Simulation summary

compound; space group; system; method; remark; result
amorphous Si3N4 with 4.3 NH2 and 4.3 NH per nm²; -; "reaction [C6H4N3]* + MoCl5 → Cl* + [C6H4N3]MoCl4 at a full inhibitor layer of benzotriazole (bound by benzotriazole + NH2* → C6H4N3* + NH3; 3.4 per nm²), 1.16 nm² cell"; HSE06-D3(BJ)//r²SCAN+rVV10; "not checked against measurements; its edge-sharing tetrahedra may be unusually reactive; one patch of a glass that a learned potential made; the slab has a lower form"; "ΔEr for forming the adsorbed products from the non-interacting reactants -0.35 eV; E(separated products) − E(separated reactants) 0.56 eV"
polar orthorhombic Hf0.5Zr0.5O2 (space group 29) with a cation-site Ti fraction of 6.25%; -; single-domain (111) epitaxial film at +2% in-plane biaxial strain, single Hf15Zr15Ti2O64 SQS, 1 ∥ long axis, 3 ∥ polarization defined relative to the fluorite phase; r2SCAN meta-GGA; not checked against measurements; "C44 80 GPa; C55 39 GPa; C66 96 GPa"
gas-phase release of a singly charged chlorine cation from C2F3Cl⁺ to form C2F3; -; parent molecule: chlorotrifluoroethylene; ωB97M-V//ωB97X-D3(BJ); not checked against measurements; dissociation energy at 0 K 7.70 eV
Co impurity in the Σ17 (410)/[001] symmetrical tilt grain boundary of fcc Cu; -; solute coverage of one atom per 0.79 nm²; r2SCAN meta-GGA; not checked against measurements; FS segregation energy with the solute staying at the site exposed by cleavage, substitutional site in bulk Cu as zero (negative = bound) 0.10 eV
amorphous Ta2O5 with 4.7 OH per 100 Å² of surface; -; "reaction [C6H5N]H* + Ru(EtCp)2 → [C6H5N]Ru(EtCp)* + EtCpH (Ru(EtCp)2 = bis(ethylcyclopentadienyl)ruthenium) at a full inhibitor layer of aniline (bound by aniline + OH* → C6H6N* + H2O; 3.9 per nm²), less one molecule per cell,, in-plane cell area 1.27 nm², pressure of the gas 10 Pa"; transition-state theory on r²SCAN+rVV10; "not checked against measurements; crowded by its periodic images; one patch of a glass that a learned potential made; the slab has a lower form; with estimated vibrations"; "log10 of the attempt frequency for reaction from the adsorbed state in s⁻¹ at 250 °C 12.0; lg(k/s⁻¹) for the reaction starting from the adsorbed state, 250 °C -13.4"
SiOCH, modeled as methylated amorphous SiO2 with 2.8 Si-CH3 and 1.4 OH per nm²; -; "reaction [C2H3O2]* + MoO2Cl2 → Cl* + [C2H3O2]MoO2Cl at a full inhibitor layer of acetic acid (bound by AcOH + OH* → C2H3O2* + H2O; 0.7 per nm²), in-plane cell area 1.45 nm², pressure of the gas 10 Pa"; transition-state theory on optB88-vdW//r²SCAN+rVV10; "not checked against measurements; an unconfirmed saddle; one patch of a glass that a learned potential made; the slab may have a lower form; with estimated vibrations"; lg(k/s⁻¹) for the reaction starting from the adsorbed state, 400 °C 2.9
reaction AlH(acac)* → Al(acac)* + H* on Al-terminated θ-CuAl2(001); -; acac: acetylacetonate; RPBE//rev-vdW-DF2; the surface itself rearranges; forward activation barrier from the adsorbed reactant 1.07 eV
β-Ga2O3; C2/m; Mn migration by the interstitial mechanism, path: the lowest for long-range travel along one line, charge +2; DFT (PBEsol); "a rival form or path lies close; the supercell may bias an open shell's anisotropy; not checked against measurements"; "∂Em/∂ε_biax in the (001) plane, tensile strain positive -88 meV/%; slope of the hopping barrier versus tensile strain for uniaxial loading along [100] -36 meV/%"
I⁻ + RuI(CO)⁺ ion-pair channel of gas-phase RuI2(CO) under electron impact; -; -; CCSD(T)//ωB97X-D3(BJ); not checked against measurements; thermodynamic threshold (T = 0 K) 7.55 eV
amorphous In-Ga-Zn oxide (In:Ga:Zn = 2:2:1); -; "In atom (bonded to 5 O; 3.12 Å from the defect) at interstitial H (charge -1; as H on metal; nearest metals In at 1.7 Å, In at 3.1 Å, In at 3.2 Å, Ga at 3.4 Å and Ga at 3.5 Å)"; r2SCAN meta-GGA; "such values missed their lab check, which had only other elements; a learned potential made the glass; usually not the lowest form at this charge; includes a lasting rearrangement of the glass"; "¹¹⁵In NQCC (C_Q) -246 MHz; ηQ 0.56"
gas-phase DI channel e⁻ + NbF3Cl2 → 2e⁻ + NbF2Cl2⁺ + F; -; -; r²SCAN-D4//ωB97X-D3(BJ); not checked against measurements; thermodynamic threshold (T = 0 K) 12.94 eV
bond scission of adsorbed SiH3CH3 that gives CH3* and SiH3* on the Si-terminated (111) surface of CoSi2; -; -; RPBE//rev-vdW-DF2; not checked against measurements; energy of reaction with all species adsorbed separately -0.44 eV